{"compound": "LiPd2", "space_group": "#227", "system": "neutral Pd-on-Li antisite (Pd_{Li}), Li-rich environment, 24 atoms per supercell", "method": "PET-OMAD-S (machine-learned potential)", "E_form [eV]": 1.54}